Calculated properties

crystal & symmetry & theory & remark & result \\
\hline
Ge5AsTe4 & No. 139 & r2SCAN+rVV10 & - & elastic tensor component C11 102 GPa; elastic tensor component C12 64.3 GPa; elastic tensor component C13 10.0 GPa; elastic tensor component C33 82.3 GPa; elastic tensor component C44 9.9 GPa; elastic tensor component C66 56.5 GPa \\
NiSiTe & No. 29 & r²SCAN & - & elastic tensor component C11 231 GPa; elastic tensor component C12 50.7 GPa; elastic tensor component C13 43.3 GPa; elastic tensor component C22 211 GPa; elastic tensor component C23 35.1 GPa; elastic tensor component C33 246 GPa \\
ZrTiNi2Sn2 & Pm & r²SCAN & - & elastic tensor component C11 235 GPa; elastic tensor component C12 89.8 GPa; elastic tensor component C13 76.0 GPa; elastic tensor component C22 236 GPa; elastic tensor component C23 75.2 GPa; elastic tensor component C33 250 GPa \\
SrLa2O4 & No. 227 & r²SCAN & - & elastic tensor component C11 125 GPa; elastic tensor component C12 79.1 GPa; elastic tensor component C44 40.8 GPa \\
ScRhO3 & No. 14 & r²SCAN & - & elastic tensor component C46 4.8 GPa \\
CaAg8Zn4 & No. 139 & r²SCAN & - & elastic tensor component C11 147 GPa; elastic tensor component C12 62.4 GPa; elastic tensor component C13 66.5 GPa; elastic tensor component C33 134 GPa; elastic tensor component C44 19.4 GPa; elastic tensor component C66 24.9 GPa \\
ordered Sn0.75Ge0.25Te & No. 160 & r2SCAN+rVV10 & - & elastic tensor component C11 77.0 GPa; elastic tensor component C12 17.2 GPa; elastic tensor component C13 26.8 GPa; elastic tensor component C33 42.9 GPa; elastic tensor component C44 35.3 GPa; elastic tensor component C14 19.3 GPa \\
PrTmS3 & No. 11 & r²SCAN & - & elastic tensor component C44 49.5 GPa; elastic tensor component C55 32.9 GPa; elastic tensor component C66 39.2 GPa; elastic tensor component C15 -5.5 GPa; elastic tensor component C25 -4.4 GPa; elastic tensor component C35 -0.7 GPa \\
Cu2InAlTe4 & I-42m & r2SCAN+rVV10 & - & elastic tensor component C11 75.1 GPa; elastic tensor component C12 46.2 GPa; elastic tensor component C13 45.5 GPa; elastic tensor component C33 76.9 GPa; elastic tensor component C44 32.5 GPa; elastic tensor component C66 33.7 GPa \\
BiAsO3 & No. 14 & r2SCAN+rVV10 & - & elastic tensor component C46 -7.3 GPa \\
Zn2VO4 & No. 12 & r2SCAN+U & - & elastic tensor component C11 204 GPa; elastic tensor component C12 49.5 GPa; elastic tensor component C13 88.2 GPa; elastic tensor component C22 266 GPa; elastic tensor component C23 77.0 GPa; elastic tensor component C33 198 GPa \\
Ag2TiTe3O12 & No. 12 & r²SCAN & - & elastic tensor component C11 255 GPa; elastic tensor component C12 66.7 GPa; elastic tensor component C13 91.6 GPa; elastic tensor component C22 247 GPa; elastic tensor component C23 62.4 GPa; elastic tensor component C33 254 GPa \\
La2Mg3Ru2 & No. 12 & r²SCAN & elastically unstable & elastic tensor component C46 -12.4 GPa \\
NiSb2F12 & No. 2 & r2SCAN+U+rVV10 & - & elastic tensor component C24 1.5 GPa; elastic tensor component C25 -0.8 GPa; elastic tensor component C26 0.5 GPa; elastic tensor component C34 -0.2 GPa; elastic tensor component C35 -2.4 GPa; elastic tensor component C36 1.3 GPa \\
Pb3O2I2 & No. 62 & r2SCAN+rVV10 & - & elastic tensor component C44 14.3 GPa; elastic tensor component C55 8.5 GPa; elastic tensor component C66 5.8 GPa \\
VCr & No. 221 & r²SCAN & - & elastic tensor component C11 279 GPa; elastic tensor component C12 65.0 GPa; elastic tensor component C44 49.4 GPa \\
Zr4Al11Si & Pmmm & r²SCAN & - & elastic tensor component C11 219 GPa; elastic tensor component C12 70.0 GPa; elastic tensor component C13 55.6 GPa; elastic tensor component C22 216 GPa; elastic tensor component C23 50.4 GPa; elastic tensor component C33 218 GPa \\
MgNi6Sn & No. 187 & r²SCAN & - & elastic tensor component C11 242 GPa; elastic tensor component C12 133 GPa; elastic tensor component C13 98.7 GPa; elastic tensor component C33 313 GPa; elastic tensor component C44 60.4 GPa \\
Mg4IrPdGe2 & No. 187 & r²SCAN & - & elastic tensor component C11 217 GPa; elastic tensor component C12 105 GPa; elastic tensor component C13 33.1 GPa; elastic tensor component C33 148 GPa; elastic tensor component C44 54.1 GPa \\
Ca2RuGa2 & No. 71 & r²SCAN & - & elastic tensor component C11 94.2 GPa; elastic tensor component C12 52.6 GPa; elastic tensor component C13 26.6 GPa; elastic tensor component C22 79.4 GPa; elastic tensor component C23 30.8 GPa; elastic tensor component C33 110 GPa \\
CoNbO4 & No. 12 & r2SCAN+U & - & elastic tensor component C46 -8.0 GPa \\
AgCoF6 & No. 2 & r2SCAN+U+rVV10 & - & elastic tensor component C24 -9.4 GPa; elastic tensor component C25 11.0 GPa; elastic tensor component C26 -3.8 GPa; elastic tensor component C34 12.8 GPa; elastic tensor component C35 -12.2 GPa; elastic tensor component C36 -8.7 GPa \\
La4Zr3O12 & No. 2 & r²SCAN & - & elastic tensor component C11 233 GPa; elastic tensor component C12 125 GPa; elastic tensor component C13 115 GPa; elastic tensor component C22 252 GPa; elastic tensor component C23 106 GPa; elastic tensor component C33 218 GPa \\
GdPSeS3 & P21/m & r2SCAN+rVV10 & - & elastic tensor component C11 75.5 GPa; elastic tensor component C12 23.9 GPa; elastic tensor component C13 17.6 GPa; elastic tensor component C22 72.7 GPa; elastic tensor component C23 10.5 GPa; elastic tensor component C33 26.0 GPa \\
SrGa2O4 & No. 4 & r²SCAN & - & elastic tensor component C11 144 GPa; elastic tensor component C12 68.8 GPa; elastic tensor component C13 50.9 GPa; elastic tensor component C22 121 GPa; elastic tensor component C23 35.4 GPa; elastic tensor component C33 103 GPa \\
CaYIrGe2 & No. 12 & r²SCAN & - & elastic tensor component C44 46.7 GPa; elastic tensor component C55 54.4 GPa; elastic tensor component C66 31.2 GPa; elastic tensor component C15 -4.9 GPa; elastic tensor component C25 7.3 GPa; elastic tensor component C35 6.0 GPa \\
CoSbSe & No. 198 & r²SCAN & - & elastic tensor component C11 247 GPa; elastic tensor component C12 41.6 GPa; elastic tensor component C44 74.5 GPa \\
CuAu2F8 & No. 2 & r2SCAN+rVV10 & - & elastic tensor component C44 8.6 GPa; elastic tensor component C55 33.9 GPa; elastic tensor component C66 10.1 GPa; elastic tensor component C14 9.5 GPa; elastic tensor component C15 -4.3 GPa; elastic tensor component C16 1.6 GPa \\
Zn2Ta2VO8 & C2/c & r2SCAN+U & - & elastic tensor component C46 3.1 GPa \\
V11Co & No. 71 & r²SCAN & - & elastic tensor component C44 30.3 GPa; elastic tensor component C55 77.4 GPa; elastic tensor component C66 36.7 GPa \\
CaAg2In2 & No. 12 & r²SCAN & - & elastic tensor component C11 75.9 GPa; elastic tensor component C12 39.1 GPa; elastic tensor component C13 48.4 GPa; elastic tensor component C22 89.2 GPa; elastic tensor component C23 37.3 GPa; elastic tensor component C33 94.4 GPa \\
Ca2MgSi2O7 & No. 14 & r²SCAN & - & elastic tensor component C44 44.0 GPa; elastic tensor component C55 45.7 GPa; elastic tensor component C66 46.8 GPa; elastic tensor component C15 15.9 GPa; elastic tensor component C25 11.6 GPa; elastic tensor component C35 13.3 GPa \\